DFT results

| formula | symmetry | system | method | remark | result | experiment |
|---|---|---|---|---|---|---|
| AsTeSe$_{4}$(310) surface | C2/m | - | r²SCAN+D4 | perhaps lowered by a distortion | surface energy γ 0.20 J m-2 | - |
| W$_{3}$Si$_{5}$As | P4/nmm | - | a learned potential, on a structure that the potential relaxed and DFT didn't | - | V$_{MLIP}$ (MLIP-relaxed geometry, not DFT-relaxed) 14.11 A^3/atom; ΔE$_{f}$ with both energy and relaxation from an ML potential instead of DFT -0.209 eV atom⁻¹; MLP-predicted formation energy with respect to competing phases for a structure relaxed by the MLP only, without DFT 58 meV per atom | - |
| Al5Se8 | P-4 | - | r²SCAN+rVV10 | - | volume 24.7 A^3/atom | - |
| ordered Sn$_{0.5}$Ge$_{0.5}$Se$_{2}$ | I$\bar{4}$ | wavelength: 470, thickness: 500, diameter: 20, bias: 1.2, gap: HSE06, bands: semilocal | a photodiode's simulation (drift-diffusion, with HSE06's gap and AMSET on r²SCAN's bands) | - | PD bandwidth 24.81 GHz; quantum efficiency at a wavelength of 470 nm 98 %; bandwidth-efficiency product (BEP) 24.29 GHz; photodiode saturation current density 4884.1 A/cm² | - |
| SnRuMn(012) surface | Pnma | - | r2SCAN | - | surface energy γ 1.31 J m-2 | - |
| thallous fluoride | P4/nmm | carriers: holes | HSE06 | - | smallest HSE06-calculated vertical energy distance from the hole band to the next band near the VB edge 1.25 eV | - |
| Pt5Si3 | C2/m | - | r2SCAN | - | current spin polarization (I$_{maj}$ − I$_{min}$)/(I$_{maj}$ + I$_{min}$) 0.00 %; ħω_p (minimum over directions) 3.02 eV; largest principal plasma frequency 4.36 eV; ρλ product 25.0 10⁻¹⁶ Ω m²; best-axis ρλ product 19.9 10⁻¹⁶ Ω m²; ρλ along the worst axis 36.6 10⁻¹⁶ Ω m² | - |
| Al$_{3}$Ho | R$\bar{3}$m | - | r2SCAN | - | mass density 5.42 g/cm3; E$_{compound}$ − E$_{competing}$ phases -21 meV per atom; DOS at E$_{F}$ 0.27 per eV per atom | Al3Ho (cubic, Pm-3m): density = 5.324 g/cm³ (X-ray density) |